With AM05, we obtain for Hf5In [P4/mmm] a DOS within ~0.4 eV of E$_{F}$ of 1.095 states/eV per atom.
With DFT-PBEsol, we obtain for PtPd$_{6}$Ag [Fm$\bar{3}$m] a DOS within ~0.4 eV of E$_{F}$ of 1.339 states/eV per atom.
With hybrid DFT (HSE06), we obtain for Y$_{6}$In$_{3}$O$_{2}$ [I4/mmm] a DOS within ~0.4 eV of E$_{F}$ of 0.385 states/eV per atom.
With r²SCAN+D3(BJ)-ATM, we obtain for V$_{Se}^{×}$ (site 3 of 3) in Cd$_{4}$SnSe$_{5}$ [C2/m] (30-atom cell) a DOS within ~0.4 eV of E$_{F}$ of 0.160 states/eV per atom.
With DFT (r2SCAN), we obtain for Pb$_{Si}$ in CaIrAl$_{4}$Si$_{2}$ [P4/mmm] (1 in 8) a DOS within ~0.4 eV of E$_{F}$ of 0.206 states/eV per atom.
Calculations on V$_{Ti}^{×}$ in Sr$_{4}$TaTi$_{3}$O$_{12}$ [Im$\bar{3}$m] (40-atom cell) with DFT (r2SCAN) yield a DOS within ~0.4 eV of E$_{F}$ of 0.404 states/eV per atom.
Calculations on C$_{i}^{×}$ in LaRh$_{6}$Se$_{8}$ [R$\bar{3}$] (30-atom cell) with r²SCAN-L yield a DOS within ~0.4 eV of E$_{F}$ of 0.428 states/eV per atom.
With DFT-PBEsol, we obtain for A15 Mo$_{3}$Ge a DOS within ~0.4 eV of E$_{F}$ of 0.505 states/eV per atom.